First-principles data

According to r2SCAN+rVV10, a surface Al atom (bonded to 6 Ni and 2 Al, and to F of the adsorbate; 0.2 Å above the adsorbate-free surface's top heavy atom; one of 2 alike) beside intact adsorbed SiF4 on pristine NiAl(110) (coverage 1.08 per nm²) (remark: partly dissociated, with a bond stretched by over 18%) has a min. Al-Ni bond distance of 2.50 Å, a longest Al–Ni bond length of 2.72 Å, a minimum Al–Al bond length of 2.88 Å, a maximum Al–Al bond length of 2.90 Å and an Al(surface)-F(adsorbate) bond distance of 1.83 Å.